Formula  Symmetry  Method  Remark  Energy of mixing from Hf3TiSe8 and Zr3TiSe8 in the R-3m structure [meV/atom]
ordered Hf0.5Zr0.25Ti0.25Se2  C2/m, #12  PET-OMat-S (machine-learned potential)  doubtful: it includes the strain energy of another functional's geometry  0.108